Computed values

NbAu5 (space group Cmmm), -1.6% uniaxial strain along [001]; r²SCAN+D3(BJ); electronic density of states near the Fermi level (within about 0.2 eV) 0.769 states/eV per atom; strain energy E<sub>s</sub> 0.567 meV atom⁻¹; uniaxial stress (tension positive) -0.787 GPa
MgTiCuZn (space group F-43m), +1% biaxial strain in the (110) plane; DFT-PBEsol; electronic density of states near the Fermi level (within about 0.2 eV) 0.537 states/eV per atom; mean carrier speed at the Fermi energy 4.099 10⁵ m/s; strain energy E<sub>s</sub> 2.054 meV atom⁻¹; average in-plane normal stress (+ tensile, − compressive) 2.148 GPa